Task: estimate the DFT (r2SCAN) result for tetragonal MoNi2Rh (space group No. 119).
Answer: average atomic basin volume of molybdenum from Bader analysis 12.9 Å³, average atomic basin volume of nickel from Bader analysis 11.0 Å³ and average atomic basin volume of rhodium from Bader analysis 14.9 Å³

Task: estimate the r2SCAN+rVV10 result for Ba6AlSb2 (space group P-62m).
Answer: electronic DOS at the Fermi energy 0.58 per eV per atom

Task: estimate the r2SCAN+rVV10 result for NiPS4 (space group P-1).
Answer: magnetic moment per atom 0.0 μB per atom

Task: estimate the r2SCAN+rVV10 shifted to the HSE06 gap result for C9H12O4 (space group P1).
Answer: n∞ 1.63, high-frequency dielectric constant ε∞ 2.65, 589 nm refractive index 1.65, long-wavelength Δn 0.207, birefringence value (Δn) at λ = 589 nm 0.235 and νd 39

Q: What does DFT (r2SCAN) give for hexagonal Tb3CuSnS7 (space group No. 173)?
A: The average atomic basin volume of terbium from Bader analysis is 16.3 Å³, the average atomic basin volume of copper from Bader analysis is 13.5 Å³, the average atomic basin volume of tin from Bader analysis is 16.1 Å³ and the average atomic basin volume of sulfur from Bader analysis is 25.6 Å³.

Q: What does r2SCAN + SOC give for triclinic HgGa2SeS3 (space group No. 1)?
A: The SO split-off energy is 0.15 eV, the VB spin splitting is 0.00 meV, the α (VB spin splitting) is 0.20 eV Å, the conduction-band spin splitting is 0.00 meV and the CB spin-splitting coefficient α is 0.16 eV Å.

Q: What does DFT (r2SCAN) give for rhombohedral Zr2CuZn16 (space group No. 160)?
A: The 400–700 nm absorption cross section per volume of a sphere in water in the small-particle limit is 10 μm²/μm³ and the 700–1350 nm absorption cross section per volume of a sphere in water in the small-particle limit is 5.1 μm²/μm³.

Task: estimate the DFT (r2SCAN) result for orthorhombic LaCoN3 (space group No. 65).
Answer: worst-axis ρ0λ 101 ×10⁻¹⁶ Ω m²

Task: estimate the DFT (r2SCAN) result for orthorhombic Sc6Pd5Ag (space group No. 71).
Answer: electronic DOS at the Fermi energy 0.66 per eV per atom

Q: What does DFT (r2SCAN) give for monoclinic Hf2Pd4Cu3 (space group No. 12)?
A: The electronic DOS at the Fermi energy is 0.44 per eV per atom.

Task: estimate the hybrid DFT (HSE06) result for triclinic C30H34Co2N4O8 (space group No. 2).
Answer: calculated minimum direct band gap 3.73 eV

Q: What does r2SCAN shifted to the HSE06 gap give for monoclinic LiPm2IrO6 (space group No. 14)?
A: The n∞ is 2.54, the high-frequency dielectric constant ε∞ is 6.46, the 589 nm refractive index is 2.37, the long-wavelength Δn is 0.223, the birefringence value (Δn) at λ = 589 nm is 0.854 and the threshold energy for direct absorption of 1 per micrometer is 1.60 eV.

Q: What does DFT (r2SCAN) give for LiCa3RuO6 (space group R-3c)?
A: The AFM ordering temperature (TN) is 100 K, the TMF is 136 K, the paramagnetic Curie temperature θp is -143 K, the energy span of the magnon dispersion is 24 meV, the maximum spin-wave velocity is 14 km/s and the min. magnon speed is 10 km/s.

Task: estimate the r2SCAN shifted to the HSE06 gap result for tetragonal yttrium pyrogermanate.
Answer: n∞ 1.81, high-frequency dielectric constant ε∞ 3.29, 589 nm refractive index 1.84, long-wavelength Δn 0.019, birefringence value (Δn) at λ = 589 nm 0.020 and νd 52
In experiments on Y2Ge2O7 (P43212), the refractive index is 1.84.

Q: What does DFT (r2SCAN) give for Nb4MoRu (space group P4/mmm)?
A: The CIE 1976 lightness is 83, the CIELAB red-green coordinate a* is -1, the CIELAB yellow-blue coordinate b* is 1 and the CIELAB chroma C* is 1.

Task: estimate the r2SCAN+U result for perovskite sodium iron trifluoride.
Answer: ⟨μ_spin(Fe)⟩ including induced moments 4 Bohr magnetons